Formula	Symmetry	Functional	Remark	V/N [Å3/atom]
V3W2	R-3m	HSE06	-	14
AlGeTe3	P-31m	rVV10	-	31
AsCdGaS	R3m	BEEF-vdW	-	25
Mn2Sb2Sr	P-3m1	HSE06	not the ground state; doubtful: it relaxed to a cell whose proportions differ from the given one's by over 8%	30
KScMnCl6	P312	r2SCAN	-	28
AlNbRh2	Fm-3m	r2SCAN	-	15
InB3AsBi3	Amm2	MACE-MPA-0 (machine-learned potential)	-	23
K2MgSTe2Zn	Cm	PET-OMat-S (machine-learned potential)	-	32
CaLa2NSi	P4/mmm	TM	-	24
CN2Nb2V	Amm2	HSE06	-	10
BLiN2Na2	I4/mmm	WC	-	13
ordered AlP0.25Sb0.75	R3m	LDA	-	26